[hybrid DFT (HSE06)] Pd₁₁Au₄In₉ in Cmmm: density of electronic states g(E) within roughly 0.4 eV on either side of the Fermi level = 0.286 states/eV per atom